Simulation summary

C substituting for O in monoclinic HfO2 (P2_1/c, No. 14) (at the O site with 3 Hf neighbors (average distance 2.08 Å), spin moment 0 μB in the +4 charge state and 1 μB in the +3 charge state, with the +3 charge state in a metastable structure) was studied in DFT-HSE06 (remark: it has rearranged away from the named sites; such values missed their lab check), where its reorganization energy in charge state +4, from the optimized geometry of charge state +3 equals 1.48 eV, its Huang–Rhys factor on the q = +4 potential energy surface, starting from the q = +3 structure equals 35, its ħΩ (charge +4, +4/+3 configuration coordinate) equals 38 meV, its reorganization energy in charge state +3, from the optimized geometry of charge state +4 equals 1.18 eV, its Huang–Rhys factor on the q = +3 potential energy surface, starting from the q = +4 structure equals 28 and its ħΩ (charge +3, +4/+3 configuration coordinate) equals 36 meV.